Q: What does HSE give for Li3UO4 in I4/mmm?
A: The ε∞ is 3.79, the real part of the refractive index is 1.95, the optical anisotropy Δn is 0.014, the normal-incidence reflectivity from ε∞ is 0.103 and the electronic polarizability volume is 9.63 Å³ per formula unit.

Task: estimate the r²SCAN result for Rb2Sr(SeO4)2 in R-3m (remark: has imaginary modes).
Answer: ε∞ 2.67, real part of the refractive index 1.63, optical anisotropy Δn 0.022, normal-incidence reflectivity from ε∞ 0.058, electronic polarizability volume 18.0 Å³ per formula unit and largest ωLO among the polar modes 941 cm⁻¹

Q: What does HSE give for rhombohedral La2NiMnO6?
A: The ε∞ is 5.73, the real part of the refractive index is 2.39, the optical anisotropy Δn is 0.043, the normal-incidence reflectivity from ε∞ is 0.169 and the electronic polarizability volume is 17.0 Å³ per formula unit.

Q: What does r2SCAN and r2SCAN+rVV10 give for Sr2OTe in P4/nmm?
A: The ε∞ is 4.77, the ionic permittivity is 7.26, the real part of the refractive index is 2.18, the optical anisotropy Δn is 0.084, the normal-incidence reflectivity from ε∞ is 0.138 and the electronic polarizability volume is 14.2 Å³ per formula unit.